DFT results

r²SCAN+rVV10 gives the 180° domain wall on (21-30) in wurtzite ZnO (an IDB* with a kink every 2½ cells, whose step moves those kinks, at +3% biaxial strain across the polar axis) (remark: not checked against measurements) a σDW of 162.5 mJ/m², a barrier to domain-wall propagation by one step, whole wall moving together of 53.0 mJ/m², a threshold field for barrier-free displacement of the whole domain wall at 0 K of 11 MV/cm and a polarization jump across the domain wall of 143.5 μC cm⁻². r²SCAN predicts that the 180-degree domain wall lying in (100) in ferroelectric Pca21 HfO2 (tetragonal mode keeps its sign, polar-layer registry shifted by half a unit cell, lattice strain of -3% in a and 0% in b, normal to the polar direction) (remark: not checked against measurements) has a σDW of 517.3 mJ/m², an Eb for whole-wall migration by one step, oxygen staying within its cation tetrahedron of 4.2 mJ/m² and a polarisation jump ΔP across the wall, oxygen not leaving its cation tetrahedron of 113.8 μC cm⁻². r²SCAN gives the 180° domain wall on (31-40) in wurtzite GaN (an IDB* with a kink every 3½ cells, whose step moves those kinks, at -4% biaxial strain across the polar axis) (remark: not checked against measurements) a σDW of 446.8 mJ/m², a barrier to domain-wall propagation by one step, whole wall moving together of 215.3 mJ/m² and a polarization jump across the domain wall of 302.3 μC cm⁻². HSE06 on r²SCAN+rVV10 geometries gives the (11-20)-plane 180° domain wall of wz-AlN (armchair domain wall between opposite polarities, +4% biaxial strain transverse to the polar axis) (remark: not checked against measurements) a σDW of 233.1 mJ/m² and a barrier to domain-wall propagation by one step, whole wall moving together of 193.7 mJ/m². PBEsol gives the 180° domain wall on (21-30) in wurtzite InN (an IDB* with a kink every 2½ cells, whose step moves those kinks) (remark: not checked against measurements; one structure has almost no gap) a σDW of 233.5 mJ/m² and a barrier to domain-wall propagation by one step, whole wall moving together of 133.1 mJ/m². PBEsol on r²SCAN+rVV10 geometries gives the (10-10)-plane 180° domain wall of wz-Al0.926Ca0.037Hf0.037N (inversion domain boundary of zigzag IDB* type, one randomly generated alloy arrangement with 216 sites) (remark: not checked against measurements) a σDW of 209 mJ/m² and a mean areal energy barrier for flat-wall motion over one step of 446 mJ/m². PBEsol predicts that the 180-degree domain wall lying in (110) in ferroelectric Pca21 Hf0.5Zr0.5O2 (with the tetragonal pattern reversed and the polar layers in register, cations ordered in planes that alternate along b) (remark: not checked against measurements) has a σDW of 159.4 mJ/m², a barrier for the whole wall to move one step with oxygen crossing the cation plane of 54.5 mJ/m² and a polarization difference across the wall, with oxygen crossing the cation plane of 133.8 μC cm⁻². PBEsol gives the 180° domain wall on (100) in polar orthorhombic (Pca21) ZrO2 (with the tetragonal pattern kept and the polar layers in register, strained across the polar axis by +3% along a and 0% along b) (remark: not checked against measurements) a σDW of 186.6 mJ/m², an Eb for whole-wall migration by one step, oxygen staying within its cation tetrahedron of 86.5 mJ/m² and a polarisation jump ΔP across the wall, oxygen not leaving its cation tetrahedron of 95.3 μC cm⁻². r²SCAN predicts that the (21-30)-plane 180° domain wall of wz-CdSe (array of kinks spaced 2.5 cells apart on an IDB*, wall moves as the kinks move) (remark: not checked against measurements) has a σDW of 107.1 mJ/m², a barrier to domain-wall propagation by one step, whole wall moving together of 59.8 mJ/m² and a polarization jump across the domain wall of 96.8 μC cm⁻². HSE06 on r²SCAN+rVV10 geometries predicts that the (21-30)-plane 180° domain wall of wz-BeO (kinked IDB*, kink spacing 2½ cells, migrating by kink motion, -4% biaxial strain perpendicular to the polar axis) (remark: not checked against measurements) has a σDW of 278.8 mJ/m² and a barrier to domain-wall propagation by one step, whole wall moving together of 253.9 mJ/m².